Calculated properties

Compound & Space group & Case & Functional & Result \\
\hline
hexagonal LaCu2 & #191 & (11-20) surface, film 6.4 angstroms in thickness & PBE+D4 & DOS within ~0.2 eV of E_F 0.890 states/eV per atom \\
fluorite-type LuH2 & Fm-3m & - & revPBE & DOS within ~0.2 eV of E_F 0.195 states/eV per atom; average Fermi velocity 7.174 10⁵ m/s \\
fluorite-type CoSi2 & #225 & (110) surface, film 3.8 angstroms in thickness & PW91 & DOS within ~0.2 eV of E_F 0.614 states/eV per atom \\
rock-salt ZrN & #225 & (001) surface, film 9.2 angstroms in thickness & DFT-PBE & DOS within ~0.2 eV of E_F 0.451 states/eV per atom \\